Computed values

Rb<sub>2</sub>TiBr<sub>5</sub> in P4/mmm, tetragonal
functional: SevenNet-l3i5 (machine-learned potential)
remark: without LO-TO splitting
top optical phonon: 227 cm⁻¹

C6H23N3NiO7S in P-1
functional: vdW-DF-cx
largest spin moment on one atom: 1.552 μB

ZrTa<sub>2</sub>Mo<sub>2</sub>C<sub>5</sub> in C2/m, monoclinic, under biaxial strain of +1% in the (100) plane
functional: PET-OMat-S (machine-learned potential)
energy relative to the unstrained cell: 3.970 meV/atom
mean in-plane stress, positive in tension: 5.498 GPa

alpha-AgGaO<sub>2</sub>, [0001] axis strained by +1.6%, remaining dimensions unchanged
functional: PBEsol
remark: doubtful
hole mass (harmonic mean over directions): 0.669 m_e

IrSn<sub>2</sub> in Fm-3m, cubic, +1.6% equibiaxial strain in (001), other strain components zero
functional: HSE06
density of states within about 0.2 eV of the Fermi level: 0.368 states/eV per atom
mean Fermi velocity: 8.667 10⁵ m/s

hexagonal diamond Si in P63/mmc, -1.2% biaxial strain in the (11-20) plane
functional: PBEsol
energy relative to the unstrained cell: 3.900 meV/atom
mean in-plane stress, positive in tension: -2.616 GPa

ScCoC in P42/mmc, spins alternating (100) planes
functional: LDA
remark: doubtful
net moment: 0.00 μB per atom

Co<sub>5</sub>AlCu in I4mm, tetragonal
functional: HSE06
remark: doubtful: the run may have ended in a false, metastable or unconverged electronic or spin state
density of states within about 0.2 eV of the Fermi level: 0.268 states/eV per atom
spin polarisation near the Fermi level: -17.91 %
largest spin moment on one atom: 2.056 μB